Calculated properties

- amorphous Ga0.8Al0.2O1.5 on top of GaN: r2SCAN with hybrid band edges (remark: a learned potential made the glass; this method failed a lab check: barrier for electrons) electron barrier from GaN into Ga0.8Al0.2O1.5 0.595 eV
- Nb(110) contact to ML GeSe: r2SCAN+rVV10 with HSE06 band edges (remark: the sheet didn't stay whole; this method failed a lab check: a barrier's change between two contacts, against spectra) n-type Schottky barrier height 0.925 eV, p-type Schottky barrier height 0.945 eV
- Hf2Pd/6H-SiC(0001): r2SCAN with HSE06 band edges (remark: this method failed its lab check) n-type Schottky barrier height 0.63 eV, p-type Schottky barrier height 2.28 eV
- ZrZn2/BP(001): r2SCAN with HSE06 band edges (remark: this method failed its lab check) n-type Schottky barrier height 1.14 eV, p-type Schottky barrier height 0.81 eV